First-principles data

| Crystal | Space group | Case | Method | Remark | Emission width at 0 K (hole capture at charge -2) [eV] |
|---|---|---|---|---|---|
| monoclinic HfO2 | P21/c | Zr on Hf's site next to a vacancy of O, on the O site with 4 Hf neighbours at a mean 2.20 Å, net spin 1 μB at charge -1 and 0 μB at charge -2 | DD-r²SCAN | the spin is unsure; the host also self-traps holes; such values missed their lab check | 0.46 |